We ran HSE on platinum at an interstitial site (Pt_{i}) in quartz (silicon dioxide) [P3221] (total magnetization (μB): 1 for q = +1, 0 for q = 0) (remark: such energies were too low in their lab check) and found that its vertical emission energy if radiative (electron capture at charge +1) is 2.67 eV, its vertical photoionization energy (electron release from charge 0) is 5.96 eV, its vertical emission energy if radiative (hole capture at charge 0) is 1.86 eV and its vertical photoionization energy (hole release from charge +1) is 5.15 eV.

When substitutional copper (Cu_{C}) in cubic diamond (carbon) (total magnetization (μB): 2 for q = +1, 3 for q = 0) is calculated with HISS (remark: the spin is unsure; such values missed their lab check), the vertical emission energy if radiative (electron capture at charge +1) is 4.85 eV, the vertical photoionization energy (electron release from charge 0) is 5.23 eV, the vertical emission energy if radiative (hole capture at charge 0) is 0.79 eV and the vertical photoionization energy (hole release from charge +1) is 1.17 eV.

We ran HSE on a vacancy of Si next to a vacancy of Si in diamond cubic Si [Fd-3m] (net spin 0 μB at charge 0 and 1 μB at charge -1) (remark: may be a broken-symmetry spin state; the spin is unsure; such energies were too low in their lab check) and found that its vertical emission energy if radiative (electron capture at charge 0) is 0.15 eV, its vertical photoionization energy (electron release from charge -1) is 0.57 eV, its vertical emission energy if radiative (hole capture at charge -1) is 0.56 eV and its vertical photoionization energy (hole release from charge 0) is 0.99 eV.

We ran HSE on Os on Si's site in beta-Si3N4 [P63/m] (net spin 2 μB at charge -4 and 1 μB at charge -5, in a metastable form at charge -4) (remark: one charge is never the lowest (negative U); an unsure charge correction; such energies were too low in their lab check) and found that its vertical emission energy if radiative (electron capture at charge -4) is 0.91 eV, its vertical photoionization energy (electron release from charge -5) is 2.33 eV, its vertical emission energy if radiative (hole capture at charge -5) is 3.43 eV and its vertical photoionization energy (hole release from charge -4) is 4.86 eV.

We ran r²SCAN on selenium incorporated on the oxygen sublattice (Se_{O}) in InGaZnO4 (indium gallium zinc oxide) [P2/m] (cation-ordered model, O sublattice site surrounded by 2 Ga + 2 Zn at 2.03 Å on average, spin moment 1 μB at charge +1 and 0 μB at charge 0, higher-energy local minimum at charge 0) (remark: one charge is never the lowest (negative U); such energies were too low in their lab check) and found that its vertical emission energy if radiative (electron capture at charge +1) is 0.65 eV and its vertical photoionization energy (hole release from charge +1) is 1.15 eV.

When ruthenium incorporated on the gallium sublattice (Ru_{Ga}) in zincblende gallium(III) phosphide [F-43m] (total magnetization (μB): 0 for q = +1, 1 for q = 0) is calculated with r²SCAN (remark: such energies were too low in their lab check), the vertical emission energy if radiative (electron capture at charge +1) is 1.00 eV, the vertical photoionization energy (electron release from charge 0) is 1.35 eV, the vertical emission energy if radiative (hole capture at charge 0) is 0.49 eV and the vertical photoionization energy (hole release from charge +1) is 0.85 eV.

We ran DD-r²SCAN on yttrium incorporated on the hafnium sublattice (Y_{Hf}) in monoclinic hafnium dioxide [P21/c] (total magnetization (μB): 1 for q = 0, 0 for q = -1) (remark: the same atoms are lower as another defect; such values missed their lab check) and found that its vertical emission energy if radiative (electron capture at charge 0) is 4.23 eV.

When a missing gallium atom (v_{Ga}) in monoclinic gallia (4-coordinate Ga site, mean Ga–O bond length 1.84 Å, spin-only moments 2 μB (charge -1) and 1 μB (charge -2), charge -1 in a higher-lying local minimum) is calculated with DD-r²SCAN (remark: one charge is never the lowest (negative U); such values missed their lab check), the vertical emission energy if radiative (electron capture at charge -1) is 1.76 eV and the vertical photoionization energy (electron release from charge -2) is 4.57 eV.

When tellurium incorporated on the oxygen sublattice (Te_{O}) in monoclinic zirconium oxide [P21/c] (3-coordinate O site, mean O–Zr bond length 2.09 Å, spin-only moments 1 μB (charge +3) and 0 μB (charge +2), charge +3 in a higher-lying local minimum) is calculated with HISS (remark: it has rearranged away from the named sites; one charge is never the lowest (negative U); the host also self-traps holes; such values missed their lab check), the vertical emission energy if radiative (hole capture at charge +2) is 1.49 eV and the vertical photoionization energy (hole release from charge +3) is 3.54 eV.

We ran DD-r²SCAN on molybdenum at an interstitial site (Mo_{i}) in wurtzite gallium(III) nitride (total magnetization (μB): 3 for q = +3, 2 for q = +2) (remark: such values missed their lab check) and found that its vertical emission energy if radiative (electron capture at charge +3) is 1.13 eV, its vertical photoionization energy (electron release from charge +2) is 2.62 eV, its vertical emission energy if radiative (hole capture at charge +2) is 1.07 eV and its vertical photoionization energy (hole release from charge +3) is 2.56 eV.

When a vacancy of O in Si2N2O [Cmc21] (net spin 0 μB at charge +2 and 1 μB at charge +1) is calculated with HSE (remark: one charge is never the lowest (negative U); such energies were too low in their lab check), the vertical emission energy if radiative (electron capture at charge +2) is 2.62 eV and the vertical photoionization energy (hole release from charge +2) is 3.98 eV.

When silver incorporated on the zinc sublattice (Ag_{Zn}) in B4 zinc(II) oxide (total magnetization (μB): 1 for q = 0, 0 for q = -1) is calculated with r²SCAN (remark: such energies were too low in their lab check), the vertical emission energy if radiative (electron capture at charge 0) is 0.19 eV and the vertical photoionization energy (hole release from charge 0) is 1.07 eV.

We ran r²SCAN on Pd on Al's site in α-Al2O3 [R-3c] (net spin 2 μB at charge -1 and 1 μB at charge -2) (remark: such energies were too low in their lab check) and found that its vertical emission energy if radiative (electron capture at charge -1) is 0.59 eV, its vertical photoionization energy (electron release from charge -2) is 3.50 eV, its vertical emission energy if radiative (hole capture at charge -2) is 3.65 eV and its vertical photoionization energy (hole release from charge -1) is 6.56 eV.

We ran r²SCAN on a missing silicon atom (v_{Si}) in beta-carborundum (μ_tot(q = 0) = 2 μB, μ_tot(q = -1) = 3 μB, q = 0 in a metastable atomic configuration) (remark: may be a broken-symmetry spin state; such energies were too low in their lab check) and found that its vertical emission energy if radiative (electron capture at charge 0) is 0.59 eV, its vertical photoionization energy (electron release from charge -1) is 1.01 eV, its vertical emission energy if radiative (hole capture at charge -1) is 0.71 eV and its vertical photoionization energy (hole release from charge 0) is 1.13 eV.

When zinc incorporated on the lanthanum sublattice (Zn_{La}) in hexagonal lanthanum(III) oxide [P-3m1] (total magnetization (μB): 1 for q = 0, 0 for q = -1) is calculated with r²SCAN (remark: the same atoms are lower as another defect; such energies were too low in their lab check), the vertical emission energy if radiative (electron capture at charge 0) is 3.30 eV.

We ran DD-r²SCAN on nickel incorporated on the silicon sublattice (Ni_{Si}) in zincblende Si0.5Ge0.5 (alloy with ordered site occupancy, spin-only moment 2 μ_B at charge state 0, 1 μ_B at charge state -1) (remark: the same atoms are lower as another defect; the spin is unsure; such values missed their lab check) and found that its vertical emission energy if radiative (electron capture at charge 0) is 0.59 eV, its vertical photoionization energy (electron release from charge -1) is 0.80 eV, its vertical emission energy if radiative (hole capture at charge -1) is 0.30 eV and its vertical photoionization energy (hole release from charge 0) is 0.51 eV.

We ran DD-r²SCAN on Pt on Hf's site in HfZrO4 [Pc] (net spin 0 μB at charge -2 and 1 μB at charge -3, in a metastable form at charge -2) (remark: it has rearranged away from the named sites; one charge is never the lowest (negative U); such values missed their lab check) and found that its vertical emission energy if radiative (electron capture at charge -2) is 0.13 eV and its vertical photoionization energy (electron release from charge -3) is 3.73 eV.

When copper incorporated on the indium sublattice (Cu_{In}) in bixbyite indium sesquioxide [Ia-3] (6-coordinate In site, mean In–O bond length 2.18 Å, spin-only moments 2 μB (charge 0) and 1 μB (charge -1), charge -1 in a higher-lying local minimum) is calculated with HISS (remark: the host also self-traps holes; such values missed their lab check), the vertical emission energy if radiative (hole capture at charge -1) is 0.76 eV and the vertical photoionization energy (hole release from charge 0) is 2.90 eV.